{"compound": "Ru3CuAl4", "space_group": "No. 47", "method": "PBEsol+DMFT", "largest long-lived d-shell local moment in the paramagnetic state [μB]": 0.050, "max. instantaneous d moment [μB]": 1.361, "quasiparticle mass enhancement": 1.096}
{"compound": "Ag2HgSiSe3Te", "space_group": "Cm", "system": "+1.5% biaxial strain in the (010) plane", "method": "hybrid DFT (HSE06)", "average volume per atom [Å³/atom]": 27.8}
{"compound": "EuCd2", "space_group": "No. 74", "method": "N12", "DOS near EF (about ±0.4 eV) [states/eV per atom]": 1.580, "spin polarization around the Fermi energy [%]": 64.71, "largest local magnetic moment (spin contribution) [μB]": 6.648}
{"compound": "C4HAs5", "space_group": "P21/c", "method": "optPBE-vdW", "mh* (harmonic average over directions) [m_0]": 1.145}
{"compound": "Mo2WN", "space_group": "No. 194", "method": "PET-OMat-S (machine-learned potential)", "formation energy [eV/atom]": 0.01}
{"compound": "Hf4TiMo", "space_group": "No. 38", "system": "at 4 GPa", "method": "hybrid DFT (HSE06)", "DOS near EF (about ±0.2 eV) [states/eV per atom]": 0.742}
{"compound": "Mg3OSe2", "space_group": "No. 71", "method": "DFT (PBEsol)", "average volume per atom [Å³/atom]": 16.5}
{"compound": "ZrTiVN3", "space_group": "No. 156", "system": "-1.5% biaxial strain in the (11-20) plane", "method": "PET-OMat-S (machine-learned potential)", "energy relative to the unstrained structure [meV/atom]": 6.305, "mean in-plane stress (negative in compression) [GPa]": -6.784}
{"compound": "Ta4WSSe9", "space_group": "No. 160", "method": "DFT-LDA", "remark": "doubtful: it includes the strain energy of another functional's geometry", "formation energy [eV/atom]": -0.78}
{"compound": "BaCuBiS3", "space_group": "No. 11", "system": "+0.75% uniaxial strain along [010]", "method": "GW (G0W0 from r²SCAN)", "computed E_gap [eV]": 1.44}
{"compound": "TaW7", "space_group": "No. 12", "system": "+1.6% uniaxial strain along [100]", "method": "hybrid DFT (HSE06)", "average volume per atom [Å³/atom]": 16.1}
{"compound": "Rh3Te2", "space_group": "No. 155", "method": "DFT-LDA", "DOS near EF (about ±0.2 eV) [states/eV per atom]": 0.687}
{"compound": "Mg2SnTe4", "space_group": "No. 121", "method": "GLLB-SC", "mh* (harmonic average over directions) [m_0]": 0.531}
{"compound": "Mg2SeTe", "space_group": "P-4m2", "method": "DFT (PBEsol)", "static εr": 7.7}
{"compound": "PtGeS", "space_group": "No. 29", "method": "HLE17", "mh* (harmonic average over directions) [m_0]": 0.404}
{"compound": "Co2CuAl4", "space_group": "No. 166", "method": "DFT (r2SCAN)", "average volume per atom [Å³/atom]": 12.9}
{"compound": "LaPtPdIn2", "space_group": "No. 129", "method": "PET-OMat-S (machine-learned potential)", "formation energy [eV/atom]": -0.72}
{"compound": "Ta8Si", "space_group": "No. 139", "method": "MACE-MPA-0 (machine-learned potential)", "formation energy [eV/atom]": -0.09}
{"compound": "CdSn2ZnO4", "space_group": "Cmmm", "method": "DFT (r2SCAN)", "formation energy [eV/atom]": -0.99}
{"compound": "Ru2CoNiSi4", "space_group": "Cmmm", "system": "+1.5% biaxial strain in the (010) plane, other dimensions held", "method": "DFT (PBEsol)", "energy relative to the unstrained structure [meV/atom]": 8.090, "mean in-plane stress (negative in compression) [GPa]": 7.271}
{"compound": "AlGa2", "space_group": "I4/mmm", "system": "on the lattice of InGa2", "method": "DFT-LDA", "computed E_gap [eV]": 0.00}
{"compound": "VCoSi", "space_group": "F-43m", "method": "DFT (r2SCAN)", "remark": "doubtful", "mh* (harmonic average over directions) [m_0]": 0.727}
{"compound": "Co3FeNi4", "space_group": "Cm", "method": "PET-OMat-S (machine-learned potential)", "modulus of rigidity (Hill average) [GPa]": 90.65, "E_Hill [GPa]": 231.6, "isotropic Poisson ratio (VRH)": 0.277, "polycrystalline P-wave velocity [km s⁻¹]": 5.751, "transverse sound velocity vt of the polycrystalline aggregate [km s⁻¹]": 3.192, "θD from the mean sound velocity [K]": 477.3}
{"compound": "Ti10Mn8FeRu", "space_group": "No. 139", "method": "DFT (r2SCAN)", "remark": "doubtful", "average volume per atom [Å³/atom]": 13.7}